With r2SCAN+rVV10, we obtain for a surface Si atom (bonded to 3 Si, and to N of the adsorbate; 1.8 Å below the adsorbate-free surface's top heavy atom; one of 2 alike) beside reacted Sn(NMe2)4 (split into C4H12Cl2N2Sn (with Cl2 from the slab, with no bond to the surface) and 2 × C2H6N (on Si)) on Si(100)-(2×1) with the dangling bond of every dimer atom saturated by one Cl (θ = 0.85 nm⁻²) (remark: other products may be lower) a lower end of the Si–Si bond-length range of 2.38 angstrom, a longest Si-Si bond distance of 2.42 angstrom and a distance from surface Si to the bonded N atom of the adsorbate of 1.71 angstrom. With r2SCAN ΔSCF on r2SCAN+rVV10 geometries, we obtain for a C atom (bonded to 3 H and C) of intact adsorbed EtSH on bare C54-TiSi2(001) (coverage 0.64 per nm²) (remark: not checked against measurements; the thin slab distorts; the surface is metastable, as it has a lower form) an initial-state part of the C 1s shift (relative to C bonded to 3 H and C in gaseous EtSH, after adding the adsorbate-free surface's work function) of 0.67 eV. With ωB97M-V/SMD//B3LYP-D4, we obtain for the Si(NHSiH$_3$)$_2$F-NHSiH$_3$ + H2O reaction in aqueous solution (Si–N cleavage, silicon nitride cluster model) (associative pathway in pure water, 3 extra explicit H2O) (remark: this method missed its lab check) an electronic energy of the reactant complex relative to the isolated reactants of -26.5 kJ mol⁻¹, an E$_{el}$(TS1, Si-O formation) − E$_{el}$(separated reactants) of -3.1 kJ mol⁻¹, an electronic energy of the first intermediate (adduct) relative to the separated reactants of -24.9 kJ mol⁻¹, an electronic energy of the second saddle point (3 H transferred) relative to the separated-reactant asymptote of 14.1 kJ mol⁻¹, an electronic energy ΔE of intermediate 2 (adduct) referenced to the free reactants of -55.4 kJ mol⁻¹ and an electronic energy of TS3 (Si-N bond cleavage) relative to the separated reactants of -40.6 kJ mol⁻¹. With r2SCAN-D4//PBE0-D3(BJ), we obtain for the gas-phase reaction MnCl3 → MnCl2 + Cl a bond dissociation enthalpy, ΔH_298 of 219.5 kJ mol⁻¹. Calculations on cleavage of iodine from surface-bound AlClI, with AlCl and I both staying adsorbed, on Al$_3$Ta(110) terminated by aluminum with rev-vdW-DF2 yield a length of the breaking Al-I bond in the transition state of 5.05 angstrom, a magnitude of the imaginary vibrational wavenumber at the saddle point, slab kept rigid of 18 cm⁻¹, a net adsorbate charge at the transition state from Bader analysis of -0.64 e and a ZPVE correction to the forward barrier height of -0.01 eV. Calculations on the reaction O-H* + Hf(NMe2)4 → O-Hf(NMe2)3* + HNMe2 (Hf(NMe2)4 = tetrakis(dimethylamido)hafnium) at a full inhibitor layer of 3-hexyne (bound by hexyne + H* → C6H11*; 2.7 per nm²), less one molecule per cell, on amorphous TiO2 with 4.1 OH per nm² (1.46 nm² cell) with r2SCAN+rVV10 (remark: one patch of a glass that a learned potential made) yield a Bader charge on the reacting H atom in the transition state of 0.60 e, a Bader charge on the reacting Hf atom in the transition state of 2.51 e and a Bader charge on the reacting N atom in the transition state of -1.23 e. Calculations on the gas-phase dissociation Ga(NMe2)2⁺ → Ga(NMe2)⁺ + NMe2 with ωB97M-V//ωB97X-D3(BJ) (remark: not checked against measurements) yield a dissociation energy D_0 of 2.12 eV. Calculations on the reaction MnI(CO)(g) + e⁻ → Mn(CO)⁺(g) + I⁻(g) + e⁻ with CCSD(T)//ωB97X-D3(BJ) (remark: not checked against measurements; spin-contaminated) yield a minimum energy thermochemically required for the reaction at 0 K of 6.54 eV. Calculations on N on O's site in amorphous InGaZnO4 of low density (5.24 g/cm³) (at an O site originally bonded to Ga at 1.82 Å, In at 2.15 Å, In at 2.19 Å, Fermi level at the conduction band minimum, against ½N2 and ½O2) with r2SCAN (remark: a learned potential made the glass; not checked against measurements, and a related check on crystals missed; a single hole may be bound too weakly; one site in one model) yield a defect formation energy E^f[X^q] for q = 0 of 4.75 eV. Calculations on gaseous TaOCl2⁻ (singlet, anion of: dichlorooxotantalum) with ωB97X-D3(BJ) yield a mode 1 harmonic frequency (6 modes sorted low to high) of 89 cm⁻¹, a mode 2 harmonic frequency (6 modes sorted low to high) of 96 cm⁻¹, a mode 3 harmonic frequency (6 modes sorted low to high) of 208 cm⁻¹, a mode 4 harmonic frequency (6 modes sorted low to high) of 338 cm⁻¹, a mode 5 harmonic frequency (6 modes sorted low to high) of 363 cm⁻¹ and a mode 6 harmonic frequency (6 modes sorted low to high) of 988 cm⁻¹. Calculations on gaseous RuH(CO)2 (name: dicarbonylhydridoruthenium) with ωB97M-V without VV10//ωB97X-D3(BJ) (remark: not checked against measurements) yield a mean static electronic polarizability volume α′ of 10.8 Å3. Calculations on a Hf atom (in Cl3Hf; bonded to 3 Cl, and to 2 O of the surface) of the adsorbed product of the step O-H* + HfCl4 → O-HfCl3* + HCl on silanol-terminated SiO$_2$ (α-cristobalite, (101) face) with 4.9 single ≡Si–OH sites per nm² (θ = 0.61 nm⁻²) with r2SCAN+rVV10 (remark: the product may have lower forms) yield a d$_{min}$(Hf–Cl) of 2.33 angstrom, a max. Hf-Cl bond distance of 2.38 angstrom, a d$_{min}$(Hf_ads–O_surf) of 1.92 angstrom, a length of the longest bond from hafnium to surface oxygen of 2.35 angstrom and a vertical position with respect to the top non-H surface atom prior to adsorption of 1.2 angstrom. Calculations on a full inhibitor layer of 1-hexyne (bound by BuCCH → C6H9* + ½ H2) on clean Cu(111) (in-plane cell area 1.48 nm², areal density of 6.1 molecules/nm²) with r2SCAN+rVV10 yield a widest opening diameter with the most weakly bound molecule removed of 2.9 angstrom, an A$_{vdW}$/A$_{surface}$, with A$_{vdW}$ the area covered by the molecules' van der Waals spheres of 0.98, a diameter of the largest gap in the layer of 0.3 angstrom and a mean h$_{top}$ of the molecules, measured from the surface of 8.3 angstrom. With LAK on r2SCAN geometries, we obtain for a Zn atom (bonded to 4 O at 1.93 to 2.04 Å) (the higher in coupling of 2 such) in amorphous In-Zn oxide (In:Zn = 1:3) (defect-free, quenched sample 4) (remark: such values missed their lab check; a learned potential made the glass) a zinc-67 quadrupolar coupling C_Q of 22.6 MHz. Calculations on the O–O-preserving pathway for Ti–N cleavage by H$_2$O$_2$(aq) in a Ti(OH)$_3$-NH$_2$ cluster representing the oxidized surface of titanium nitride (3 additional explicit waters, etchant concentration 1 mol/L, via initial coordination of the entering group to the metal) with ωB97M-V/SMD//B3LYP-D4 (remark: this method missed its lab check; includes the metal's uptake of water; the metal may hold too few waters) yield a G$_{rel}$ of intermediate 3 (bond intact, new non-H2O ligand on metal, zero at separated reactants, 25 °C) of -53.7 kJ mol⁻¹, a free energy of the Ti–N bond-breaking transition state TS4 relative to the isolated reactants at 25 °C of -0.3 kJ mol⁻¹ and a free energy of the product complex with respect to the isolated reactants at 25 °C of -45.1 kJ mol⁻¹. With PBEsol + Landauer transport, we obtain for the fcc Cu(111) / P-3m1 Pt2Al3(11-20) junction (listed from the bottom up, matched at 20:3 surface cells, strained by up to 1.1%, each crystal's close-packed rows turned from the last one's by 14°) (remark: the same calculation in r2SCAN missed its lab check on sharp joins of pure metals; an idealized interface) a resistance-area product of 0.761 fΩ m², an average reflection probability R for electrons incident from the lower Cu side of 59.4 %, a R̄ (incident from the upper Pt$_2$Al$_3$) of 9.23 % and a Landauer conductance divided by cross-sectional area of 0.4506 ×10¹⁵ S/m².